Compound, Symmetry, System, Theory, Remark, Result
gaseous Nb(NMe2)4, -, name: tetrakis(dimethylamido)niobium, binary-encounter-Bethe (BEB) theory on Hartree-Fock orbitals with an ωB97M-V threshold, not checked against measurements, total electron-impact ionization cross section Q_ion(8 eV) 0.383 Å²; total electron-impact ionization cross section Q_ion(10 eV) 1.17 Å²; total electron-impact ionization cross section Q_ion(12 eV) 2.52 Å²; total electron-impact ionization cross section Q_ion(15 eV) 5.48 Å²; total electron-impact ionization cross section Q_ion(20 eV) 12.9 Å²
hexagonal TaN, "P-62m, No. 189", point defect Re_i, DFT (r2SCAN), not checked against measurements; may not be converged with the cell's size, "dissolution energy of Re, referenced to bulk Re 9.41 eV"